[HSE06] orthorhombic K2MnPI (space group Ima2, No. 46), AFM stacking of FM (110) layers: calculated lowest direct bandgap = 2.031 eV, highest spin moment of any atom = 4.117 μ_B